DFT results

[RPBE on rescaled r2SCAN geometries] Au (gold) in Fm-3m, F–vacancy complex, F next to 12 Au (remark: not checked against measurements): binding energy of interstitial F to the vacancy (positive if they attract, without zero-point energy) = 1.18 eV
[HISS] HfZrO4 (HZO) in Pc, H_i–C_O, on the O site with 2 Hf + 1 Zr neighbours at a mean 2.11 Å, net spin 1 μB at charge +2 and 0 μB at charge +1, in a metastable form at charge +1 (remark: it has rearranged away from the named sites; one charge is never the lowest (negative U); such values missed their lab check): vertical emission energy if radiative (electron capture at charge +2) = 2.36 eV, vertical photoionization energy (electron release from charge +1) = 4.71 eV